Simulation summary

| Formula | Space group | Case | Method | Remark | Result |
|---|---|---|---|---|---|
| hexagonal Mn₃Fe₂Ge₃ | P6₃/mcm | osmium atom occupying an iron lattice site, 1 out of 8 | PBEsol | - | electronic density of states near the Fermi level (within about 0.4 eV) 0.768 states/eV per atom; spin polarisation in the vicinity of the Fermi level -46.74 %; net μ_spin per cell 47.01 μ_B; largest on-site spin moment 2.988 μ_B |
| zinc metasilicate ilmenite | - | tantalum atom occupying a zinc lattice site, 1 out of 8 | MGGAC | - | theoretical widest band gap in the vicinity of the Fermi level 3.698 eV; theoretical E_LUMO − E_HOMO 0.505 eV |
| Sr2Bi2O5 | Pnma | Ti substituting for Bi (site 2 of 2), 1 in 8 | PBEsol | - | ΔE_sub -3.60 eV |
| trigonal Y₂Cu₂GeSn | P3m1 | (112̄0) surface plane, 6.5-Å-thick slab | r²SCAN | - | surface energy per unit area 1.46 J/m2 |
| Ag7HgAl4 | C2/m | far pair | OFR2 | - | electronic density of states near the Fermi level (within about 0.4 eV) 0.258 states/eV per atom |
| Mg7Sc | Fm-3m | neutral Mg interstitial, 64-atom cell, Sc-rich | PBEsol | - | energy of formation 1.60 eV |
| tetragonal YRhNiB₂C | I4̄m2 | - | HSE06 | doubtful: it includes the strain energy of another functional's geometry | enthalpy of formation -0.68 eV/atom |
| Ta2AlC | R3m | (11-20) surface, 9.2 Å film | r2SCAN+D3(BJ)-ATM+SOC | doubtful: it includes the strain energy of another functional's geometry | surface energy per unit area 3.19 J/m2 |